| crystal | case | functional | remark | core-level C 1s binding-energy shift (relative to C bonded to N and 3 C in gaseous Mo(NtBu)2(NMe2)2) [eV] |
|---|---|---|---|---|
| amorphous SiO2 with 4.1 F per nm² | C atom (bonded to N and 3 C; one of 2 alike) of intact adsorbed Mo(NtBu)2(NMe2)2, coverage 0.69 per nm² | PBEsol ΔSCF on r2SCAN+rVV10 geometries | not checked against measurements; one small patch, and a learned potential made the glass; the surface is metastable, as it has a lower form | 0.72 |